Computed values

An O atom (neighbours Ga at 1.87 Å (which has 4 O), Zn at 2.06 Å (5 O), In at 2.15 Å (4 O), Zn at 2.34 Å (3 O); 2.36 Å from the defect) at an O vacancy with one H 2.9 Å away (charge -1; as H on metal; the missing O was bonded to 2 In and 2 Ga; the metals nearest to the vacant site are Zn at 0.9 Å, In at 2.2 Å, In at 2.4 Å, Ga at 2.6 Å and Zn at 3.4 Å) in amorphous In-Ga-Zn oxide (In:Ga:Zn = 2:3:1) was studied in HSE06 on r2SCAN geometries (remark: such values missed their lab check; a learned potential made the glass; metals trap two of the electrons, and in HSE06 such forms are almost never as stable as charge +1), where its ¹⁷O quadrupole coupling constant (C_Q) equals 3.92 MHz and its η<sub>Q</sub> equals 0.55.
Within HSE06 on r2SCAN geometries, an O atom (bonded to 2 In and 1 Zn; to 3 In and 1 Zn without the defect; 1.78 Å from the defect) at interstitial H (charge +1; as a hydroxyl; nearest metals Zn at 2.5 Å, In at 2.7 Å, Zn at 2.7 Å, In at 2.8 Å and In at 3.5 Å) in amorphous In-Ga-Zn-O (In:Ga:Zn = 2:1:2) (remark: such values missed their lab check; a learned potential made the glass; includes a lasting rearrangement of the glass) is found to have a ¹⁷O quadrupole coupling constant (C_Q) of -3.66 MHz.
Within DFT (r2SCAN), an O atom (bonded to 1 In and 2 Ga; 3.31 Å from the defect) at an O vacancy holding two H (charge 0; as two H on metals; the missing O was bonded to 1 In and 2 Ga; nearest metals Ga at 1.9 Å, Ga at 2.0 Å, In at 2.5 Å, In at 3.1 Å and In at 3.3 Å) in indium gallium oxide (amorphous, 2 In per 1 Ga) (remark: such values missed their lab check; a learned potential made the glass) is found to have a ¹⁷O quadrupole coupling constant (C_Q) of 5.64 MHz and a η<sub>Q</sub> of 0.66.
Within DFT (r2SCAN), an O atom (bonded to 2 Ga and 1 Zn; 3.32 Å from the defect) at an O vacancy (charge +2; the missing O was bonded to 1 In, 1 Ga and 1 Zn; nearest metals Ga at 2.4 Å, Zn at 2.6 Å, In at 2.6 Å, Ga at 2.8 Å and Ga at 2.9 Å) in amorphous In-Ga-Zn-O (In:Ga:Zn = 1:4:1) (remark: such values missed their lab check; a learned potential made the glass; the sign means little, as η is near 1) is found to have a ¹⁷O quadrupole coupling constant (C_Q) of -5.48 MHz and a η<sub>Q</sub> of 0.91.